{"compound": "Pd4InSb3", "system": "slab model of the (010) surface, approximately 11 Å thick, indexed in the ordered unit cell, with Bi on the outermost Sb sites", "method": "mBEEF", "electron work function [eV]": 4.8}
{"compound": "tetragonal IrCoLaGe2", "space_group": "I-4m2", "system": "(100) slab, 6.1 Å thick film", "method": "DFT-PBEsol", "electron work function [eV]": 3.9}
{"compound": "monoclinic TiVLiSe4", "space_group": "Cm", "system": "(010) slab, 8.7 Å thick film", "method": "DFT (LDA)", "electron work function [eV]": 5.1}
{"compound": "B19 PtMo", "system": "(110) slab, 8.1 Å thick film", "method": "HSEsol", "electron work function [eV]": 4.6}
{"compound": "TiV2WN2", "space_group": "Imm2", "system": "(100) surface, 7.9 Å film", "method": "DFT-HSE06", "electron work function [eV]": 3.7}
{"compound": "CaAg2Zn2", "space_group": "I4/mmm", "system": "(100) surface, 6.3 Å film", "method": "DFT-PBEsol", "electron work function [eV]": 3.8}
{"compound": "tetragonal Zn4Mg5", "space_group": "I4/mmm", "system": "(100) slab, 13.1 Å thick film", "method": "DFT-r2SCAN", "electron work function [eV]": 3.6}
{"compound": "Co3Fe2", "system": "slab model of the (0001) surface, film thickness ~10 Å, {111}-oriented with respect to the parent cubic axes, Mn in place of the outermost Fe", "method": "DFT-PBEsol", "remark": "doubtful", "electron work function [eV]": 5.4}
{"compound": "orthorhombic Ti6CO2", "space_group": "Pnnm", "system": "(001) slab, 8.9 Å thick film", "method": "DFT-r2SCAN", "electron work function [eV]": 3.1}
{"compound": "tetragonal CuNi2Hf", "space_group": "I4/mmm", "system": "(100) slab, 5.6 Å thick film", "method": "DFT-HSE06", "electron work function [eV]": 4.0}
{"compound": "orthorhombic InAu3Y3Mg2", "space_group": "Amm2", "system": "(010) slab, 19.5 Å thick film", "method": "r2SCAN+D3(BJ)+SOC", "electron work function [eV]": 3.5}
{"compound": "CaNiIn2", "system": "(001) film, about 8 Å thick", "method": "AM05", "electron work function [eV]": 3.6}
{"compound": "orthorhombic V3B3C", "space_group": "Cmcm", "system": "(001) slab, 5.9 Å thick film", "method": "DFT-HSE06", "electron work function [eV]": 4.6}
{"compound": "tetragonal InZnZr2", "space_group": "P4/mmm", "system": "(110) slab, 8.6 Å thick film", "method": "MS-PBEl", "electron work function [eV]": 3.7}
{"compound": "trigonal CrRbSe2", "space_group": "P-3m1", "system": "(11-20) slab, 5.7 Å thick film", "method": "DFT-PBEsol", "electron work function [eV]": 3.3}
{"compound": "tetragonal CuHfSiAs", "space_group": "P4/nmm", "system": "(100) slab, 7.2 Å thick film", "method": "DFT-PBEsol", "electron work function [eV]": 4.7}
{"compound": "thorium(IV) carbide", "system": "slab model of the (001) surface, ~8 Å thick, outermost Th replaced by Y", "method": "DFT-HSE06", "electron work function [eV]": 2.3}
{"compound": "Rb2PtTe2", "space_group": "Immm", "system": "(100) surface, 10.0 Å film", "method": "DFT (LDA)", "remark": "doubtful", "electron work function [eV]": 3.6}
{"compound": "cubic CuPd2Mg", "space_group": "Fm-3m", "system": "(110) slab, 8.6 Å thick film", "method": "r2SCAN+SOC", "remark": "doubtful", "electron work function [eV]": 4.4}
{"compound": "RuSnSe", "system": "(010) film, about 9 Å thick (on the ordered crystal's own axes)", "method": "MS1", "electron work function [eV]": 4.4}
{"compound": "orthorhombic PdZr2Si2", "space_group": "Immm", "system": "(100) slab, 7.6 Å thick film", "method": "DFT-r2SCAN", "electron work function [eV]": 3.8}
{"compound": "tetragonal SnTa2", "space_group": "I4/mmm", "system": "(001) slab, 9.0 Å thick film", "method": "DFT-HSE06", "electron work function [eV]": 4.0}
{"compound": "monoclinic FeNbS5", "space_group": "P2_1/m", "system": "2D sheet, 2-layer-thick film", "method": "r2SCAN+rVV10", "remark": "doubtful: the cell isn't fully relaxed", "electron work function [eV]": 4.9}
{"compound": "Pd2PtCo3", "system": "slab model of the (100) surface, thickness ≈ 11 Å, indices referred to the ordered cell", "method": "DFT-PBEsol", "electron work function [eV]": 4.9}